| crystal | symmetry | system | functional | remark | result |
|---|---|---|---|---|---|
| Ca2 Lu2 O5 | P4/mmm | - | PBEsol | doubtful | mh* (harmonic average over directions) 1.756 m0 |
| Ag2 Hg1 Se1 Si1 Te3 | Cm | - | mBJ | doubtful | mh* (harmonic average over directions) 0.656 m0 |
| ZnN6 | C2 | - | r²SCAN | - | mh* (harmonic average over directions) 1.701 m0 |
| Hf1 S3 Se1 Zr1 | Pm | - | vdW-DF2 | - | mh* (harmonic average over directions) 0.859 m0; Hill-averaged shear modulus GH 19.15 GPa; E_VRH 47.75 GPa; Poisson's ratio from the Hill-averaged bulk and shear moduli 0.247 |
| Mo1 O8 W1 Zr1 | Cm | at 3 GPa | PBEsol | - | mh* (harmonic average over directions) 1.859 m0 |
| K1 P2 Pb2 Rb1 | P3m1 | - | r2SCAN+SOC | - | mh* (harmonic average over directions) 0.366 m0 |
| As1 Ba1 Bi1 O6 | P312 | - | mTASK | doubtful | mh* (harmonic average over directions) 7.766 m0 |
| C2H6O6 | P21/c | - | HSE06+D3(BJ) | doubtful | mh* (harmonic average over directions) 1.655 m0 |